Simulation summary

InGaZnO4 [P2/m], Sn on Ga's site next to a vacancy of Ga, Ga and Zn ordered in rows, charge -1, spin 1/2, about C1 symmetry; PBEsol on HSE06 geometries (remark: this charge is never the stable one); N↑ − N↓ summed over all Ga atoms -0.01 electrons; N↑ − N↓ summed over all In atoms 0.00 electrons; N↑ − N↓ summed over all O atoms 0.92 electrons; N↑ − N↓ summed over all Sn atoms 0.00 electrons; N↑ − N↓ summed over all Zn atoms 0.09 electrons
beta-Ga₂O₃, (V_O + N_O) complex, q = +2, S = 1/2, 4-fold and 3-fold coordinated O sites with mean Ga–O distances of 2.01 and 1.87 Å, approximate C1 symmetry; PBEsol on HSE06 geometries; N↑ − N↓ summed over all Ga atoms 0.00 electrons; N↑ − N↓ summed over all N atoms 0.79 electrons; N↑ − N↓ summed over all O atoms 0.21 electrons
wurtzite GaN [P6₃mc], (Hᵢ + V_Ga) complex, charge state -1, total spin 1/2, approximate point group C1; r²SCAN on HSE06 geometries; N↑ − N↓ summed over all Ga atoms -0.02 electrons; N↑ − N↓ summed over all H atoms 0.00 electrons; N↑ − N↓ summed over all N atoms 1.01 electrons